First-principles data

V2Al3(110) (P4132, #213), 9.4 Å thick film by WC (remark: doubtful: it includes the strain energy of another functional's geometry) → surface energy 2.18 J/m²
Mn2ZnC (R-3m) by r2SCAN → density of states within about 0.4 eV of the Fermi level 0.426 states/eV per atom, spin polarisation near the Fermi level -34.38 %, largest spin moment on one atom 2.574 μB
Mg5Zn7Ge6O24 (P1) by optB88-vdW (remark: doubtful: it includes the strain energy of another functional's geometry) → energy of mixing from Zn2GeO4 and Mg2GeO4 in the R-3 structure -2.495 meV/atom
PtIn2 (I4/mcm, #140) by HSE06 (remark: doubtful: it includes the strain energy of another functional's geometry) → energy of formation -0.53 eV per atom
Fe2Co2Al7(010) (C2/m, #12), 3.7 Å thick film by r2SCAN (remark: doubtful) → work function 4.31 eV
Y3Sb2S(10-10) (P-3m1, #164), 14.4 Å thick film by r2SCAN+D3(BJ) (remark: doubtful) → density of states within about 0.2 eV of the Fermi level 0.419 states/eV per atom
LaRh2ZnSi (P4/nmm, #129) by r2SCAN → lattice constant a 4.110 Å, lattice constant c 10.59 Å
YbTl3 (Pm-3m) by r2SCAN+rVV10 → density of states within about 0.2 eV of the Fermi level 0.492 states/eV per atom, mean Fermi velocity 9.911 10⁵ m/s
In2GaTe2Se (I4mm, #107), neutral antisite Se on the Te sublattice (next to 1 Ga and 5 In), 30 atoms per supercell by r2SCAN → mean outward shift of the defect site's first shell of neighbours -0.057 Å, largest shift of a host atom 0.102 Å
Sc7P3 (P63mc, #186), Nb substituting for Sc (site 1 of 3), 1/28 substitution by r2SCAN+SOC → substitution energy 0.18 eV
La2PdCuGe2(11-20) (P-6m2, #187), 4.3 Å thick film by PBEsol → surface energy 1.29 J/m²
strontium orthostannate (P42/ncm, #138), Hf substituting for Sn, 1/4 substitution by r2SCAN → lattice constant a 5.779 Å, lattice constant c 12.54 Å, mean distance from the doped site to its 6 nearest neighbours 2.068 Å, change in volume per atom 0.514 %
tetragonal SrTiO3 (I4/mcm), Lu substituting for Ti, 1 in 8 by vdW-DF (remark: doubtful: it includes the strain energy of another functional's geometry) → substitution energy 2.28 eV
ferrous pyrophosphate (C2/m, #12), Si substituting for P, 1/6 substitution by HISS (remark: doubtful: the cells may differ in a second way, such as a distortion that only some of them made, so their differences needn't come from the stated change) → calculated widest gap near the Fermi level 2.732 eV, calculated gap between filled and empty levels 0.459 eV
Pb3SnTe4 (R-3m, #166), Sb substituting for Te (next to 3 Pb and 3 Sn), 1/16 substitution by r2SCAN (remark: doubtful: the cells may differ in a second way, such as a distortion that only some of them made, so their differences needn't come from the stated change) → calculated widest gap near the Fermi level 0.623 eV, calculated gap between filled and empty levels 0.000 eV
Ag4Zn2Ga5 (C2/m), (110) surface, 8.7 Å film by LDA → calculated band gap 0.00 eV
MgHfZn2 (Fm-3m, #225), Au substituting for Zn, 1/16 substitution by r2SCAN → lattice constant a 6.506 Å, mean distance from the doped site to its 8 nearest neighbours 2.830 Å, change in volume per atom 0.475 %
scandium monosulfide(10-10) (P63/mmc, #194), 12.3 Å thick film by HISS → work function 3.35 eV
Ag2Sn, (100) film, about 7 Å thick, with In for the outermost Sn by HISS (remark: doubtful) → density of states within about 0.2 eV of the Fermi level 0.302 states/eV per atom
NiCu3, (001) thin film, t_film ≈ 13 Å, surface ∥ parent {10-10}_hex, Ag replacing the outermost Cu by r2SCAN → work function 4.48 eV
Zr4FeGa (P4/mcc, #124) by PBEsol → elastic constant C33 147.9 GPa, elastic constant C44 15.88 GPa, Poisson's ratio (Hill average) 0.419, longitudinal speed of sound in a polycrystal 4.395 km/s, transverse speed of sound in a polycrystal 1.642 km/s, elastic Debye temperature 208.2 K
BaB6 (Pm-3m) by TASK → calculated smallest direct gap 0.260 eV
Mg14InBi (P4/mmm), neutral In-on-Mg antisite (site 3 of 5), 32-atom cell, from the pure elements by SCAN (remark: doubtful: it includes the strain energy of another functional's geometry) → defect formation energy -0.09 eV
Ta5Re6Si (Cmmm) by LDA (VWN) → density of states within about 0.4 eV of the Fermi level 0.444 states/eV per atom